amorphous SiO2 with a methylated surface, used as a model of SiOCH, having 2.8 Si-CH3 and 1.4 OH per square nanometer, full inhibitor layer of 1,3-dimethylimidazol-2-ylidene (bound by IMe + H* → C5H9N2*), in-plane cell area 1.45 nm², areal density of 0.7 molecules/nm² | r²SCAN+rVV10 (remark: one more molecule would fit; one patch of a glass that a learned potential made; the slab may have a lower form; this layer may not form) | mean fragment charge (Bader) for the largest adsorbed piece of a molecule: 0.92 e | μ_cell(inhibited) − μ_cell(uninhibited), positive for the positive end outward: 0.58 e Å
a-WO3 with 4.1 OH/nm² (W native oxide model), inhibitor layer of pyridine (bound by pyridine + H* → C5H6N*), in-plane cell area 1.46 nm², areal density of 0.7 molecules/nm² | r²SCAN+rVV10 (remark: one patch of a glass that a learned potential made; this layer may not form) | mean fragment charge (Bader) for the largest adsorbed piece of a molecule: 0.92 e | μ_cell(inhibited) − μ_cell(uninhibited), positive for the positive end outward: 0.95 e Å
AlN(0001) with 3/4 ML NH2 and 1/4 ML NH3 on the top-layer Al atoms, inhibitor layer of butylphosphonic acid (bound by BuPO3H2 → PC4H10O3* + H*), in-plane cell area 1.00 nm², areal density of 1.0 molecules/nm² | r²SCAN+rVV10 (remark: the polar slab has an unscreened field; this layer may not form) | mean fragment charge (Bader) for the largest adsorbed piece of a molecule: -0.83 e | μ_cell(inhibited) − μ_cell(uninhibited), positive for the positive end outward: -0.39 e Å